Computed values

Formula	Symmetry	System	Method	Density of states within about 0.4 eV of the Fermi level [states/eV per atom]
LaSnSe	P4/nmm	neutral Se-on-Sn antisite, 24-atom cell	HSEsol	0.365